Relaxed structures from a DFT study of these cases:
- a Si dangling bond (backed by three N) with added NH2 near the interface of Si3N4 on the polar faces of Al0.25Ga0.75N
- a Si dangling bond (backed by three N) near the interface of Si3N4 on the polar faces of Al0.25Ga0.75N

They can include metastable forms and reference structures, such as a clean host or a free molecule. Learned potentials proposed many of the starting structures, and made any amorphous part.

A periodic cell (Al20Ga55H22N147Si50, charge +1, net moment 1 μB), relaxed in r2SCAN:
294
Lattice="11.4786 0 0 -0.4415 11.4701 0 -0.3003 -0.2072 23.7841" pbc="T T T"
H 7.288 10.267 0.023
N 10.195 1.205 0.468
N 0.043 6.633 0.536
N 9.167 4.413 0.679
N 6.988 1.971 0.778
N 3.827 2.711 0.834
N 0.748 3.527 0.833
N 6.085 4.993 0.8
N 2.125 8.901 0.846
N 10.56 9.68 0.819
N 4.299 11.083 0.77
N 1.632 0.416 0.939
N 3.113 5.812 0.938
N 8.296 7.369 0.929
N 5.242 8.065 1.013
N 7.471 10.414 1.005
Ga 8.735 2.497 1.242
Ga 10.135 7.857 1.332
Al 9.248 10.968 1.311
Ga 6.538 0.267 1.417
Ga 3.354 0.892 1.439
Al 0.403 1.681 1.351
Ga 5.686 3.169 1.416
Ga 10.947 4.873 1.399
Ga 1.796 7.051 1.377
Al 0.836 10.188 1.413
Ga 2.582 4.103 1.455
Ga 7.828 5.568 1.458
Al 4.774 6.273 1.478
Ga 3.897 9.342 1.515
Ga 6.992 8.634 1.58
N 9.226 10.938 3.23
N 0.356 1.755 3.267
N 8.786 2.513 3.251
N 10.961 4.844 3.31
N 10.101 7.839 3.292
N 0.857 10.075 3.324
N 6.525 0.2 3.368
N 3.487 0.953 3.385
N 5.659 3.31 3.369
N 2.573 4.056 3.403
N 7.821 5.544 3.379
N 4.818 6.317 3.397
N 1.736 7.109 3.373
N 3.889 9.325 3.44
N 6.955 8.613 3.483
Ga 1.68 0.443 3.918
Ga 10.096 1.241 3.937
Ga 6.996 2.005 3.934
Al 3.038 5.825 3.936
Ga 10.543 9.648 3.927
Ga 3.897 2.75 3.991
Ga 0.802 3.516 3.962
Ga 9.199 4.283 3.952
Al 6.084 5.047 3.984
Ga -0.034 6.607 3.99
Ga 8.335 7.337 3.986
Al 5.212 8.076 4.018
Al 2.132 8.855 4.001
Ga 7.456 10.436 3.976
Ga 4.341 11.144 4.038
N 1.689 0.457 5.893
N 10.095 1.225 5.892
N 6.985 1.952 5.907
N 3.89 2.747 5.935
N 0.772 3.54 5.92
N 9.25 4.295 5.903
N 6.104 5.036 5.87
N 2.992 5.838 5.86
N -0.034 6.554 5.943
N 8.335 7.353 5.922
N 5.186 8.124 5.901
N 2.157 8.847 5.904
N 10.532 9.648 5.881
N 7.42 10.455 5.928
N 4.366 11.128 5.992
Al 6.544 0.209 6.533
Ga 8.76 2.494 6.509
Ga 5.666 3.252 6.533
Ga 2.564 4.046 6.523
Al 10.979 4.798 6.519
Ga 7.872 5.551 6.498
Ga 4.77 6.315 6.517
Al 1.716 7.091 6.494
Ga 10.112 7.87 6.529
Ga 6.974 8.639 6.5
Al 3.888 9.362 6.521
Ga 0.826 10.142 6.546
Ga 9.209 10.914 6.539
Ga 3.448 0.959 6.561
Ga 0.381 1.734 6.553
N 6.532 0.211 8.438
N 10.988 4.786 8.419
N 7.823 5.548 8.436
N 1.723 7.089 8.387
N 6.941 8.62 8.448
N 3.917 9.325 8.415
N 3.417 0.996 8.529
N 0.414 1.696 8.53
N 8.755 2.497 8.455
N 5.627 3.277 8.497
N 2.607 4 8.491
N 4.821 6.309 8.483
N 10.104 7.907 8.474
N 0.843 10.188 8.523
N 9.21 10.912 8.493
Ga 9.195 4.307 9.022
Al 6.104 5.028 9.044
Ga -0.044 6.598 9.022
Ga 8.311 7.356 9.006
Al 5.218 8.086 9.022
Ga 10.085 1.231 9.105
Ga 6.98 1.992 9.083
Al 3.895 2.748 9.094
Ga 0.834 3.511 9.123
Ga 3.016 5.808 9.084
Ga 2.148 8.854 9.105
Ga 7.426 10.402 9.073
Ga 4.304 11.129 9.057
Al 1.713 0.449 9.166
Ga 10.556 9.689 9.179
N 9.189 4.309 10.949
N 6.124 4.999 10.946
N -0.023 6.638 10.948
N 8.338 7.378 10.919
N 5.204 8.081 10.914
N 3.901 2.755 11.006
N 7.429 10.406 11.038
N 4.258 11.043 11.003
N 1.683 0.451 11.099
N 10.066 1.293 11.054
N 7.037 1.975 11.062
N 0.813 3.492 11.136
N 2.961 5.829 11.051
N 2.173 8.798 11.079
N 10.554 9.75 11.203
Ga 10.957 4.866 11.518
Ga 4.783 6.271 11.542
Ga 6.979 8.595 11.549
Ga 6.464 0.159 11.571
Al 8.784 2.576 11.572
Ga 5.673 3.225 11.605
Ga 7.86 5.62 11.571
Ga 10.091 7.899 11.59
Al 3.92 9.263 11.594
Ga 3.474 0.952 11.706
Al 0.346 1.703 11.653
Ga 2.602 4.038 11.738
Al 1.66 7.066 11.668
Ga 9.13 11.02 11.741
Ga 0.933 10.111 11.852
H 0.224 1.535 13.236
H 3.734 1.129 13.287
N 6.101 0.003 13.407
N 8.928 2.949 13.382
N 10.769 5.207 13.447
N 6.967 8.285 13.441
N 8.051 5.774 13.495
N 4.981 6.113 13.455
N 9.982 7.819 13.486
N 4.045 8.692 13.55
N 1.395 7.125 13.551
N 5.582 3.141 13.74
N 2.982 4.242 13.685
N 9.027 -0.004 13.794
N 1.552 9.816 13.807
H 6.565 3.38 13.928
H -0.045 4.537 13.861
Si 9.127 4.569 13.93
H 4.247 9.629 13.939
Si 8.384 7.419 13.998
Si 5.478 7.633 14.036
Si -0.231 6.842 14.111
Si 4.611 4.654 14.229
H 0.434 2.673 14.283
Si 2.373 8.341 14.31
H 9.328 10.972 14.344
Si 5.63 1.336 14.424
Si 6.965 11.178 14.468
Si 8.841 1.718 14.553
N 0.527 3.413 14.996
N 7.264 1.381 15.134
Si 0.884 10.604 15.097
Si 2.119 3.95 15.154
N 1.523 0.812 15.351
N 10.662 10.661 15.526
N 9.177 4.33 15.602
N 4.654 0.509 15.746
N 3.313 2.797 15.726
N 5.681 7.664 15.746
N 8.456 7.867 15.704
N 10.09 1.848 15.761
N 6.576 10.187 15.775
N 4.727 4.848 15.95
N -0.397 6.805 15.863
Si 10.59 3.472 16.029
N 2.797 8.054 15.999
Si -0.108 0.819 16.126
Si 3.019 1.183 16.106
H 9.018 5.129 16.201
N 1.937 5.295 16.242
Si 7.03 8.602 16.283
Si 9.793 7.6 16.747
Si 4.363 7.955 16.732
N 1.277 10.037 16.738
Si 5.269 10.889 16.767
H 6.434 2.086 16.923
Si 4.561 3.374 16.851
Si 3.437 5.421 17.04
Si 0.475 5.777 17.008
Si -0.372 10.213 17.148
Si 2.497 9.181 17.446
N 4.232 9.604 17.357
N 11.067 4.226 17.462
N 5.7 2.381 17.575
H 6.808 6.064 17.689
N 2.593 1.374 17.757
N 10.293 8.931 17.788
N -0.137 0.336 17.853
N 9.393 6.449 17.942
N 4.05 6.72 17.929
N 6.847 0.144 18.018
N 3.474 4.013 18.025
N 7.091 8.794 17.99
H 1.955 0.669 18.105
N 0.598 6.761 18.44
H 8.731 2.153 18.518
Si 7.922 6.006 18.65
Si 7.374 10.387 18.723
Si 2.664 2.736 18.79
Si 10.053 3.901 18.907
Si 5.911 1.291 19.016
N 9.642 2.221 18.964
N 8.35 4.445 19.201
Si 10.561 6.527 19.23
N 2.102 8.86 19.175
Si 10.362 0.703 19.273
N 8.979 10.693 19.346
Si 6.509 8.157 19.54
Si 10.105 9.312 19.493
Si 4.276 6.286 19.639
N 4.975 -0.052 19.796
N 1.299 3.037 19.815
Si 1.602 7.281 19.789
N 3.827 2.305 19.948
N 5.413 4.888 19.947
N 10.927 4.989 19.928
N 2.57 5.874 20.115
N 7.486 6.886 20.099
N 4.895 7.951 20.067
N 6.407 2.486 20.235
N 9.894 7.788 20.17
N 6.643 9.778 20.159
N 2.137 0.335 20.337
Si 7.099 4.064 20.292
N -0.03 9.901 20.443
Si 1.714 10.078 20.42
Si 1.117 4.661 20.467
Si 3.768 0.747 20.641
Si 4.894 3.375 20.612
Si 4.781 9.759 20.641
Si 1.12 1.602 20.906
N 10.981 0.949 20.99
H -0.39 10.712 20.964
Si 8.694 7.394 21.327
N 0.706 7.374 21.407
H 0.17 8.242 21.372
N 3.133 9.885 21.509
H 5.709 6.879 21.755
Si 7.253 10.114 21.768
N 8.359 0.3 22.007
N 7.315 4.378 22.036
N 0.774 4.836 22.178
N 9.542 6.044 22.211
N 8.197 8.765 22.17
N 5.523 10.158 22.244
N 4.058 0.94 22.319
N 4.498 3.636 22.265
H 4.23 6.427 22.335
H 7.557 0.84 22.358
Si 9.797 1.269 22.376
N 1.659 2.301 22.388
N 10.093 3.051 22.371
Si -0.165 6.25 22.504
N 5.234 6.341 22.462
Si 8.94 4.423 22.692
Si 5.735 4.742 22.837
Si 4.042 10.827 22.807
Si 3.414 2.406 22.901
Si 0.361 3.357 22.895
H 1.904 8.68 23.609
H 10.21 9.451 23.578
H 7.921 7.318 23.704
H 5.012 7.795 23.776

A periodic cell (Al20Ga55H22N147Si50, charge +2), relaxed in r2SCAN:
294
Lattice="11.4786 0 0 -0.4415 11.4701 0 -0.3003 -0.2072 23.7841" pbc="T T T"
H 7.284 10.277 0.019
N 10.196 1.206 0.464
N 0.04 6.635 0.533
N 9.166 4.413 0.676
N 6.987 1.974 0.786
N 3.826 2.712 0.832
N 0.744 3.529 0.831
N 6.088 4.998 0.791
N 2.126 8.904 0.838
N 10.559 9.683 0.812
N 4.297 11.083 0.77
N 8.294 7.371 0.923
N 1.633 0.424 0.964
N 3.103 5.811 0.962
N 5.243 8.073 0.998
N 7.471 10.418 1.001
Ga 8.738 2.501 1.245
Ga 10.13 7.861 1.333
Al 9.247 10.97 1.311
Ga 6.538 0.265 1.421
Ga 3.371 0.895 1.448
Al 0.388 1.693 1.355
Ga 5.686 3.176 1.418
Ga 10.942 4.877 1.4
Ga 1.778 7.064 1.382
Al 0.83 10.178 1.414
Ga 2.571 4.086 1.459
Ga 7.831 5.571 1.457
Al 4.788 6.283 1.464
Ga 3.896 9.346 1.519
Ga 6.994 8.639 1.578
N 8.788 2.515 3.247
N 9.226 10.94 3.227
N 0.358 1.756 3.265
N 10.961 4.847 3.307
N 10.102 7.843 3.289
N 0.858 10.081 3.318
N 6.525 0.205 3.367
N 3.485 0.956 3.385
N 5.66 3.313 3.365
N 2.574 4.062 3.398
N 7.821 5.547 3.374
N 4.816 6.321 3.382
N 1.737 7.112 3.366
N 3.889 9.329 3.438
N 6.954 8.615 3.477
Ga 1.68 0.447 3.93
Ga 10.095 1.241 3.941
Ga 6.998 2.008 3.938
Al 3.04 5.83 3.942
Ga 10.541 9.651 3.93
Ga 3.899 2.755 3.994
Ga 0.8 3.521 3.966
Ga 9.198 4.286 3.954
Al 6.085 5.052 3.982
Ga -0.037 6.609 3.992
Ga 8.334 7.341 3.987
Al 5.213 8.08 4.019
Al 2.134 8.862 4.003
Ga 7.457 10.438 3.978
Ga 4.344 11.147 4.043
N 1.691 0.461 5.895
N 10.097 1.229 5.89
N 6.987 1.957 5.905
N 3.89 2.752 5.932
N 0.774 3.544 5.918
N 9.251 4.298 5.901
N 6.104 5.041 5.865
N 2.994 5.843 5.857
N -0.031 6.558 5.94
N 8.337 7.357 5.919
N 5.188 8.128 5.897
N 2.158 8.851 5.901
N 10.534 9.652 5.879
N 7.421 10.459 5.926
N 4.367 11.133 5.99
Al 6.546 0.213 6.535
Ga 8.761 2.498 6.513
Ga 5.668 3.258 6.535
Ga 2.565 4.051 6.528
Al 10.98 4.802 6.52
Ga 7.873 5.556 6.498
Ga 4.772 6.32 6.521
Al 1.717 7.096 6.497
Ga 10.113 7.874 6.531
Ga 6.975 8.643 6.501
Al 3.89 9.365 6.524
Ga 9.211 10.918 6.541
Ga 3.45 0.964 6.566
Ga 0.382 1.738 6.559
Ga 0.827 10.145 6.551
N 6.535 0.215 8.438
N 10.991 4.79 8.418
N 7.826 5.552 8.434
N 1.725 7.094 8.386
N 6.944 8.625 8.447
N 3.919 9.329 8.415
N 3.42 1.002 8.529
N 0.417 1.701 8.531
N 8.758 2.501 8.455
N 5.629 3.282 8.495
N 2.609 4.005 8.49
N 4.824 6.314 8.481
N 10.107 7.91 8.473
N 0.846 10.193 8.525
N 9.213 10.916 8.492
Ga 9.198 4.31 9.023
Al 6.106 5.032 9.043
Ga -0.041 6.602 9.023
Ga 8.314 7.36 9.006
Al 5.221 8.091 9.023
Ga 10.088 1.235 9.107
Ga 6.982 1.996 9.085
Al 3.897 2.755 9.099
Ga 0.838 3.516 9.128
Ga 3.019 5.814 9.085
Ga 2.151 8.858 9.107
Ga 7.429 10.406 9.073
Ga 4.307 11.134 9.058
Al 1.717 0.455 9.169
Ga 10.557 9.693 9.181
N 6.129 5.002 10.944
N -0.019 6.642 10.949
N 8.342 7.382 10.919
N 5.209 8.085 10.914
N 3.902 2.763 11.009
N 9.193 4.313 10.95
N 2.966 5.837 11.046
N 7.433 10.409 11.037
N 4.26 11.048 11.004
N 1.69 0.459 11.105
N 10.07 1.297 11.055
N 7.039 1.978 11.062
N 0.818 3.497 11.138
N 2.176 8.803 11.079
N 10.557 9.754 11.205
Ga 10.962 4.868 11.517
Ga 4.787 6.274 11.539
Ga 6.983 8.599 11.549
Ga 6.468 0.161 11.569
Al 8.786 2.578 11.572
Ga 5.676 3.229 11.609
Ga 7.863 5.622 11.565
Ga 10.096 7.902 11.586
Al 3.925 9.267 11.593
Ga 3.482 0.963 11.704
Al 0.349 1.709 11.656
Al 1.666 7.07 11.664
Ga 9.132 11.025 11.741
Ga 2.604 4.051 11.756
Ga 0.937 10.117 11.848
H 0.223 1.53 13.24
H 3.779 1.143 13.295
N 6.098 -0.008 13.404
N 8.93 2.95 13.383
N 10.777 5.206 13.448
N 6.971 8.291 13.444
N 8.061 5.779 13.492
N 5.005 6.108 13.451
N 9.985 7.813 13.486
N 1.396 7.135 13.55
N 4.05 8.69 13.551
N 5.58 3.141 13.735
N 2.973 4.266 13.677
N 9.024 -0.002 13.795
N 1.557 9.818 13.809
H 6.559 3.378 13.938
H -0.037 4.534 13.86
Si 9.134 4.568 13.929
H 4.256 9.627 13.939
Si 8.385 7.425 14
Si 5.483 7.632 14.035
Si -0.225 6.837 14.112
Si 4.595 4.649 14.217
H 0.436 2.667 14.285
Si 2.379 8.345 14.307
H 9.324 10.973 14.343
Si 5.605 1.332 14.408
Si 6.961 11.179 14.466
Si 8.834 1.719 14.552
N 0.535 3.405 15.001
N 7.251 1.379 15.126
Si 2.135 3.938 15.138
Si 0.884 10.602 15.099
N 1.523 0.809 15.361
N 10.662 10.656 15.527
N 9.184 4.332 15.601
N 4.65 0.494 15.75
N 3.322 2.785 15.74
N 5.685 7.659 15.748
N 8.461 7.866 15.706
N 10.084 1.845 15.764
N 6.576 10.184 15.775
N 4.724 4.843 15.945
N -0.391 6.801 15.867
Si 10.594 3.467 16.026
N 2.802 8.054 15.999
Si -0.113 0.816 16.124
Si 3.02 1.18 16.115
H 9.025 5.131 16.2
N 1.941 5.281 16.248
Si 7.033 8.599 16.281
Si 9.798 7.596 16.746
Si 4.368 7.947 16.733
N 1.277 10.032 16.74
Si 4.562 3.365 16.845
Si 5.267 10.885 16.762
H 6.429 2.072 16.916
Si 3.441 5.413 17.038
Si 0.48 5.765 17.006
Si -0.373 10.209 17.147
Si 2.498 9.177 17.445
N 4.233 9.596 17.362
N 11.065 4.219 17.465
N 5.701 2.371 17.573
H 6.806 6.055 17.688
N 2.588 1.361 17.769
N 10.298 8.924 17.791
N -0.14 0.33 17.855
N 9.394 6.446 17.945
N 4.05 6.714 17.931
N 6.847 0.134 18.018
N 3.492 4.012 18.04
N 7.093 8.788 17.99
H 1.944 0.661 18.116
N 0.6 6.75 18.445
H 8.749 2.144 18.477
Si 7.923 5.999 18.645
Si 7.375 10.38 18.723
Si 2.665 2.733 18.789
Si 10.053 3.892 18.905
Si 5.914 1.284 19.01
N 9.637 2.214 18.969
N 8.352 4.44 19.202
Si 10.561 6.52 19.23
N 2.101 8.854 19.175
Si 10.359 0.697 19.272
N 8.978 10.685 19.349
Si 6.51 8.153 19.538
Si 10.105 9.31 19.49
Si 4.274 6.285 19.637
N 4.976 -0.058 19.797
N 1.302 3.034 19.822
Si 1.602 7.276 19.787
N 10.929 4.983 19.93
N 3.822 2.299 19.953
N 5.414 4.886 19.95
N 2.572 5.872 20.123
N 7.489 6.881 20.096
N 4.898 7.946 20.071
N 6.402 2.481 20.234
N 9.892 7.783 20.172
N 6.642 9.773 20.159
N 2.134 0.327 20.34
Si 7.102 4.055 20.289
N -0.032 9.892 20.45
Si 1.712 10.07 20.421
Si 1.122 4.658 20.469
Si 3.767 0.739 20.639
Si 4.891 3.366 20.611
Si 4.782 9.756 20.638
Si 1.117 1.595 20.905
N 10.978 0.943 20.99
H -0.395 10.701 20.972
Si 8.69 7.386 21.328
N 0.698 7.368 21.403
H 0.17 8.242 21.372
N 3.132 9.878 21.509
H 5.627 6.948 21.827
Si 7.252 10.109 21.767
N 8.357 0.295 22.007
N 7.308 4.379 22.034
N 0.777 4.833 22.181
N 9.541 6.036 22.208
N 8.189 8.755 22.173
N 5.522 10.149 22.245
N 4.055 0.933 22.319
N 4.491 3.628 22.264
H 4.146 6.362 22.299
H 7.553 0.835 22.352
Si 9.794 1.265 22.372
N 1.65 2.287 22.396
N 10.089 3.049 22.367
N 5.149 6.304 22.438
Si -0.168 6.246 22.503
Si 8.936 4.42 22.691
Si 5.728 4.734 22.83
Si 4.041 10.82 22.806
Si 3.41 2.397 22.899
Si 0.354 3.353 22.893
H 1.907 8.681 23.601
H 10.206 9.451 23.572
H 7.924 7.327 23.699
H 4.993 7.836 23.761

A periodic cell (Al20Ga55H22N147Si50, charge +3, net moment 1 μB), relaxed in r2SCAN:
294
Lattice="11.4786 0 0 -0.4415 11.4701 0 -0.3003 -0.2072 23.7841" pbc="T T T"
H 7.292 10.287 0.01
N 10.206 1.208 0.461
N 0.042 6.642 0.532
N 9.168 4.418 0.677
N 6.986 1.985 0.756
N 3.827 2.714 0.837
N 0.742 3.546 0.831
N 6.095 5.023 0.776
N 2.133 8.907 0.818
N 10.563 9.689 0.794
N 4.298 11.08 0.769
N 3.117 5.818 0.897
N 8.3 7.38 0.916
N 5.248 8.062 0.943
N 7.473 10.424 0.994
N 1.641 0.447 1.056
Ga 8.727 2.513 1.25
Ga 10.133 7.859 1.332
Al 9.246 10.974 1.309
Ga 6.554 0.279 1.418
Al 0.335 1.762 1.373
Ga 5.697 3.183 1.423
Ga 10.943 4.898 1.404
Ga 1.796 7.047 1.369
Al 0.82 10.115 1.419
Ga 3.451 0.918 1.479
Ga 2.582 4.12 1.454
Ga 7.841 5.586 1.458
Al 4.769 6.281 1.464
Ga 3.905 9.337 1.516
Ga 6.996 8.643 1.568
N 8.793 2.519 3.244
N 9.229 10.944 3.22
N 0.37 1.75 3.26
N 10.965 4.85 3.308
N 10.109 7.851 3.284
N 0.865 10.101 3.301
N 6.527 0.212 3.359
N 3.483 0.958 3.391
N 5.663 3.321 3.36
N 2.579 4.07 3.392
N 7.825 5.553 3.369
N 4.821 6.331 3.371
N 1.74 7.121 3.355
N 3.896 9.329 3.427
N 6.952 8.619 3.463
Ga 10.091 1.241 3.945
Ga 7 2.014 3.945
Al 3.043 5.839 3.943
Ga 10.537 9.656 3.933
Ga 1.685 0.453 3.967
Ga 3.902 2.773 4.002
Ga 0.81 3.534 3.971
Ga 9.201 4.292 3.958
Al 6.088 5.062 3.983
Ga -0.03 6.615 3.994
Ga 8.337 7.348 3.988
Al 5.219 8.081 4.023
Al 2.142 8.86 4.001
Ga 7.456 10.44 3.977
Ga 4.355 11.143 4.049
N 1.693 0.462 5.905
N 10.1 1.231 5.887
N 6.988 1.96 5.903
N 3.893 2.753 5.932
N 0.776 3.544 5.915
N 9.252 4.301 5.899
N 6.105 5.045 5.862
N 2.996 5.846 5.855
N -0.029 6.561 5.937
N 8.338 7.362 5.914
N 5.189 8.131 5.896
N 2.159 8.856 5.894
N 10.54 9.656 5.874
N 7.424 10.461 5.92
N 4.369 11.134 5.987
Al 6.55 0.215 6.539
Ga 8.763 2.502 6.516
Ga 5.671 3.262 6.54
Ga 2.568 4.054 6.532
Al 10.981 4.805 6.522
Ga 7.874 5.56 6.501
Ga 4.774 6.322 6.525
Al 1.719 7.098 6.499
Ga 10.114 7.876 6.533
Ga 6.977 8.646 6.507
Al 3.892 9.366 6.528
Ga 9.213 10.919 6.544
Ga 3.457 0.967 6.576
Ga 0.381 1.743 6.569
Ga 0.83 10.143 6.563
N 6.535 0.214 8.437
N 10.991 4.791 8.416
N 7.826 5.553 8.433
N 1.726 7.095 8.386
N 6.944 8.625 8.447
N 3.919 9.329 8.415
N 3.421 1.001 8.532
N 0.417 1.701 8.533
N 8.759 2.5 8.454
N 5.63 3.282 8.496
N 2.61 4.005 8.491
N 4.824 6.314 8.483
N 10.107 7.912 8.471
N 0.846 10.193 8.528
N 9.214 10.916 8.49
Ga 9.198 4.311 9.025
Al 6.108 5.033 9.047
Ga -0.042 6.603 9.025
Ga 8.315 7.36 9.01
Al 5.221 8.092 9.027
Ga 10.086 1.234 9.112
Ga 6.983 1.995 9.087
Al 3.899 2.753 9.099
Ga 0.835 3.517 9.127
Ga 3.019 5.814 9.086
Ga 2.152 8.857 9.113
Ga 7.43 10.406 9.077
Ga 4.309 11.132 9.063
Al 1.716 0.454 9.175
Ga 10.557 9.692 9.186
N 9.19 4.309 10.949
N 6.127 5.002 10.946
N -0.021 6.64 10.949
N 8.341 7.38 10.921
N 5.207 8.084 10.917
N 3.904 2.759 11.011
N 7.433 10.408 11.038
N 4.26 11.045 11.005
N 1.688 0.456 11.107
N 10.07 1.295 11.057
N 7.038 1.976 11.062
N 0.816 3.496 11.137
N 2.965 5.832 11.054
N 2.175 8.799 11.082
N 10.556 9.752 11.204
Ga 10.957 4.868 11.518
Ga 4.788 6.273 11.54
Ga 6.468 0.159 11.572
Al 8.784 2.576 11.574
Ga 5.679 3.229 11.606
Ga 7.864 5.621 11.57
Ga 10.094 7.901 11.592
Ga 6.983 8.598 11.55
Al 3.922 9.265 11.598
Ga 3.48 0.954 11.708
Al 0.347 1.707 11.659
Ga 2.604 4.041 11.724
Al 1.662 7.067 11.668
Ga 9.131 11.022 11.745
Ga 0.934 10.112 11.852
H 0.227 1.552 13.244
H 3.77 1.144 13.293
N 6.099 -0.011 13.405
N 8.921 2.947 13.385
N 10.769 5.201 13.447
N 6.968 8.284 13.444
N 8.048 5.771 13.495
N 4.981 6.112 13.458
N 9.985 7.813 13.49
N 1.401 7.112 13.556
N 4.044 8.689 13.555
N 5.588 3.142 13.739
N 2.992 4.263 13.699
N 9.025 -0.005 13.795
N 1.552 9.808 13.808
H 6.574 3.369 13.924
H -0.044 4.532 13.856
Si 9.124 4.566 13.93
H 4.245 9.628 13.941
Si 8.385 7.415 13.996
Si 5.478 7.637 14.037
Si -0.231 6.832 14.11
Si 4.64 4.654 14.241
H 0.445 2.68 14.284
Si 2.373 8.336 14.311
H 9.325 10.97 14.343
Si 5.616 1.325 14.412
Si 6.963 11.172 14.465
Si 8.833 1.715 14.553
N 0.537 3.414 15.005
N 7.254 1.373 15.135
Si 0.883 10.602 15.093
Si 2.128 3.942 15.179
N 1.521 0.811 15.353
N 10.66 10.657 15.521
N 9.18 4.331 15.604
N 4.647 0.497 15.747
N 3.332 2.792 15.714
N 5.679 7.655 15.749
N 8.456 7.857 15.704
N 10.086 1.847 15.764
N 6.574 10.176 15.773
N -0.391 6.792 15.867
Si 10.591 3.47 16.024
N 4.747 4.843 15.964
N 2.793 8.042 16.006
Si -0.111 0.815 16.118
Si 3.016 1.185 16.106
H 9.024 5.133 16.2
N 1.958 5.271 16.287
Si 7.03 8.591 16.277
Si 9.792 7.588 16.741
Si 4.363 7.958 16.73
N 1.273 10.035 16.737
Si 5.261 10.876 16.748
Si 4.572 3.357 16.84
H 6.431 2.053 16.903
Si 0.479 5.77 17.014
Si 3.47 5.416 17.058
Si -0.378 10.204 17.139
Si 2.492 9.177 17.437
N 4.227 9.6 17.363
N 11.07 4.217 17.465
N 5.71 2.361 17.566
H 6.78 6.022 17.706
N 2.587 1.39 17.759
N 10.289 8.921 17.785
N -0.144 0.325 17.851
N 9.376 6.439 17.94
N 4.061 6.727 17.941
N 6.849 0.124 18.01
N 7.086 8.776 17.991
H 1.945 0.687 18.108
N 3.541 4.018 18.072
H 8.799 2.136 18.38
N 0.58 6.756 18.447
Si 7.91 5.996 18.65
Si 7.374 10.371 18.715
Si 2.671 2.741 18.797
Si 10.065 3.887 18.9
Si 5.913 1.26 18.983
N 9.63 2.209 18.965
N 8.356 4.434 19.203
Si 10.541 6.516 19.225
N 2.092 8.856 19.174
Si 10.353 0.69 19.259
N 8.972 10.68 19.35
Si 6.501 8.151 19.537
Si 10.098 9.301 19.483
Si 4.216 6.35 19.653
N 4.972 -0.052 19.797
N 1.304 3.042 19.833
Si 1.568 7.291 19.788
N 10.916 4.981 19.933
N 3.799 2.295 19.982
N 5.378 4.912 20.006
N 2.547 5.891 20.123
N 7.466 6.87 20.104
N 4.88 7.973 20.077
N 6.381 2.49 20.203
N 9.88 7.779 20.168
N 6.637 9.774 20.157
N 2.121 0.325 20.338
Si 7.159 4.003 20.306
N -0.043 9.89 20.448
Si 1.698 10.068 20.412
Si 1.105 4.667 20.465
Si 3.752 0.725 20.643
Si 4.881 3.337 20.631
Si 4.778 9.761 20.629
Si 1.106 1.594 20.896
N 10.968 0.947 20.983
H -0.406 10.704 20.959
Si 8.682 7.382 21.32
N 0.69 7.378 21.417
H 0.145 8.242 21.383
N 3.125 9.885 21.505
Si 7.249 10.102 21.76
H 5.688 6.976 21.906
N 8.351 0.291 22.02
N 7.322 4.334 22.035
N 0.775 4.83 22.18
N 9.534 6.034 22.212
N 5.159 6.173 22.217
N 8.172 8.741 22.177
N 5.517 10.139 22.247
N 4.039 0.918 22.327
N 4.507 3.594 22.282
H 7.563 0.807 22.433
Si 9.79 1.266 22.358
N 1.63 2.251 22.422
N 10.089 3.048 22.369
H 4.169 6.363 22.356
Si -0.17 6.248 22.502
Si 8.953 4.42 22.697
Si 5.755 4.671 22.837
Si 4.04 10.811 22.801
Si 3.405 2.381 22.907
Si 0.347 3.357 22.893
H 1.915 8.666 23.581
H 10.19 9.441 23.554
H 7.94 7.342 23.691
H 4.989 7.94 23.712
